{"formula": "surface of dried amorphous SiO2, with exposed Si atoms under strain and 1.4 free OH per square nanometre", "case": "N atom (bonded to H and 2 C) of intact adsorbed pyrrole, surface coverage 0.69 nm⁻²", "xc": "r2SCAN+rVV10", "remark": "one small patch, and a learned potential made the glass; the surface is metastable, as it has a lower form", "N–H bond length [angstrom]": 1.01, "shortest N–C bond length [angstrom]": 1.32, "maximum bond distance r_max(N–C) [angstrom]": 1.43, "z − z(top heavy atom of the adsorbate-free surface) [angstrom]": 0.4}
{"formula": "(0001) surface of β-Si3N4 with NH2 and NH coverages of 6.0 and 6.0 nm⁻²", "case": "surface N atom (bonded to H and Si, and to Mo of the adsorbate; donating an H bond to N; level with the adsorbate-free surface's top heavy atom) beside the adsorbed product of the step N-H* + Mo(NtBu)2(NMe2)2 → N-Mo(NtBu)2(NMe2)* + HNMe2, surface coverage 0.67 nm⁻²", "xc": "r2SCAN+rVV10", "remark": "the product may have lower forms", "N–H bond length [angstrom]": 1.02, "N–Si bond length [angstrom]": 1.73, "N–Mo bond length to the adsorbate [angstrom]": 1.97, "H···acceptor distance of the hydrogen bond donated to N [angstrom]": 2.08}
{"formula": "Ru(0001) with 1 ML of H in fcc sites", "case": "N atom (bonded to 2 H and N, and to Ru of the surface) of intact adsorbed N2H4, surface coverage 0.99 nm⁻²", "xc": "r2SCAN+rVV10", "N–H bond length [angstrom]": 1.02, "d_N-N [angstrom]": 1.44, "interatomic distance of the N-Ru bond (adsorbate to substrate) [angstrom]": 2.34, "z − z(top heavy atom of the adsorbate-free surface) [angstrom]": 2.4}
{"formula": "clean α-Al2O3(0001)", "case": "N atom (bonded to H and 2 C, and to Al of the surface) of intact adsorbed HNMe2, surface coverage 0.73 nm⁻²", "xc": "r2SCAN+rVV10", "N–H bond length [angstrom]": 1.02, "N–C bond length [angstrom]": 1.48, "interatomic distance of the N-Al bond (adsorbate to substrate) [angstrom]": 1.96, "z − z(top heavy atom of the adsorbate-free surface) [angstrom]": 2.3}